Computed values

1. SiTeS (Ima2): rVV10 conduction-band effective mass 0.42 m₀
2. rhombohedral Al₄CaAs₄Se (R3m): TASK conduction-band effective mass 0.40 m₀
3. orthorhombic CaKClBr₂ (Cmcm): DFT-LDA conduction-band effective mass 0.75 m₀
4. trigonal Sn₂TiS₃Se₃ (P3m1): rVV10 (remark: doubtful: the gap is so narrow that the bands may be inverted) conduction-band effective mass 0.60 m₀
5. tetragonal GaFrO₂ (I-42d): TASK conduction-band effective mass 0.33 m₀
6. orthorhombic SnSr₃Se₄ (Cmmm): optB88-vdW conduction-band effective mass 0.30 m₀
7. GaAlBAs3 (P3m1): SOGGA11 (remark: doubtful: the gap is so narrow that the bands may be inverted) conduction-band effective mass 0.12 m₀
8. Ba2CN2O (R-3m): r2SCAN meta-GGA conduction-band effective mass 0.88 m₀
9. tetragonal YScN₂ (P4/nmm): HSE06 hybrid DFT (remark: doubtful) conduction-band effective mass 0.25 m₀
10. triclinic NbOIBr (P1): HSE06+D3(BJ) conduction-band effective mass 0.91 m₀
11. trigonal Zr₂HfS₃Se₃ (P3m1): PBEsol+SOC conduction-band effective mass 0.55 m₀
12. Cs4Ag2CuAuTe4 (Imm2): HSE12s conduction-band effective mass 0.11 m₀
13. orthorhombic TlAgTe (Cmcm): HSE06 hybrid DFT conduction-band effective mass 0.12 m₀
14. tetragonal CdRbAs (P4/nmm): r2SCAN meta-GGA conduction-band effective mass 0.10 m₀
15. monoclinic ScGaGe₂O₇ (C2): r2SCAN meta-GGA conduction-band effective mass 0.39 m₀
16. SrInP (P3m1): WC conduction-band effective mass 0.25 m₀
17. monoclinic CdZnBe₂Te₄ (Pm): DFT-LDA conduction-band effective mass 0.13 m₀
18. tetragonal BiK₂OF₅ (I4mm): r2SCAN meta-GGA conduction-band effective mass 0.99 m₀
19. rhombohedral Cd₂SrAs₂O₈ (R-3): r²SCAN+D3(BJ) conduction-band effective mass 0.30 m₀
20. CsAgLi2Sn2S4 (Cm): HSE06 hybrid DFT conduction-band effective mass 0.73 m₀
21. tetragonal GaZn₂LiSe₄ (I-42m): optB88-vdW conduction-band effective mass 0.14 m₀
22. tetragonal Tl₂ZnSiP₄ (I-42m): GGA-PBEsol conduction-band effective mass 0.05 m₀
23. rhombohedral ZnCd₂MgSe₄ (R3m): rMGGAC conduction-band effective mass 0.18 m₀
24. AlIrF6 (R-3): r2SCAN meta-GGA conduction-band effective mass 3.80 m₀